transition-state theory on rev-vdW-DF2//r2SCAN+rVV10 gives the reaction Cu(dmap)2 → Cu(dmap)* + dmap* (Cu(dmap)2 = bis(1-dimethylamino-2-propoxo)copper) on bare TiN(100) (1.78 nm² cell, gas at 10 Pa) (remark: this method missed its lab check on sticking probabilities; a higher saddle may lie on the way; a lower path may exist; a structure isn't fully relaxed) a log10(k_rev/s⁻¹) at 250 °C of 8.3. transition-state theory on optB88-vdW//r2SCAN+rVV10 gives the reaction MoCp2H2 → MoH(C5H5)2* + H* (MoCp2H2 = bis(cyclopentadienyl)dihydridomolybdenum) at a full inhibitor layer of aniline (bound by aniline → C6H6N* + ½ H2; 2.7 per nm²), less one molecule per cell, on bare W(110) (1.48 nm² cell, gas at 10 Pa) (remark: not checked against measurements; from a constrained structure, not a true saddle; other bonds change too; with estimated vibrations) a log10(k_rev/s⁻¹) at 250 °C of 9.3. transition-state theory on rev-vdW-DF2//r2SCAN+rVV10 gives the reaction OH* + toluidine → C7H8N* + H2O (toluidine = p-toluidine) on amorphous HfO2 with 6.7 OH/nm² (1.19 nm² cell, gas at 10 Pa) (remark: this method missed its lab check on sticking probabilities; one patch of a glass that a learned potential made) a log10(k_rev/s⁻¹) at 250 °C of 13.0 and a log10 of the reaction probability at 250 °C of -7.5. transition-state theory on rev-vdW-DF2//r2SCAN+rVV10 gives the reaction Ru(tmm)(CO)3 → C7H5O3Ru* + H* (by C-H scission; Ru(tmm)(CO)3 = tricarbonyl(trimethylenemethane)ruthenium) on clean Cu(110) (1.08 nm² cell, gas at 10 Pa) (remark: this method missed its lab check on sticking probabilities; a higher saddle may lie on the way; with estimated vibrations) a log10(k_rev/s⁻¹) at 250 °C of 9.2 and a log10 of the reaction probability at 250 °C of 0.0. transition-state theory on r2SCAN+rVV10 gives the reaction MoO2(acac)2 → C10H13MoO6* + H* (by C-H scission; MoO2(acac)2 = bis(acetylacetonato)dioxomolybdenum) on clean Ru(0001) (1.57 nm² cell, gas at 10 Pa) (remark: this method missed its lab check on sticking probabilities; a structure isn't fully relaxed) a log10(k_rev/s⁻¹) at 250 °C of 4.2 and a log10 of the reaction probability at 250 °C of 0.0. transition-state theory on r2SCAN+rVV10 gives the reaction MoF6 → MoF4* + F* + F* at a full inhibitor layer of acetylacetone (enol) (bound by Hacac → C5H7O2* + ½ H2; 3.3 per nm²) on bare Mo(110) (1.54 nm² cell, gas at 10 Pa) (remark: not checked against measurements; each molecule is taken to wait as the bound ion; the inhibitors move aside, over an unknown barrier; with estimated vibrations) a log10(k_rev/s⁻¹) at 400 °C of 9.5. transition-state theory on HSE06-D3(BJ)//r2SCAN+rVV10 gives the reaction Mo(NtBu)2(NMe2)* + H2 → MoH(NtBu)2* + HNMe2 on β-Si3N4(0001) with 6.0 OH and 6.0 NH per nm², carrying the product of O-H* + Mo(NtBu)2(NMe2)2 → O-Mo(NtBu)2(NMe2)* + HNMe2 (1.50 nm² cell, gas at 10 Pa) (remark: not checked against measurements; the precursor's own reaction is doubtful; the reference surface relaxed to a lower form; the slab has a lower form) a log10(k_rev/s⁻¹) at 250 °C of 0.1, an Arrhenius activation energy for desorption of the gaseous product at 250 °C of 0.85 eV, a lg(k_des/s⁻¹) for gaseous product desorption, T = 250 °C of 9.4 and a log10 of the reaction probability at 250 °C of -16.2.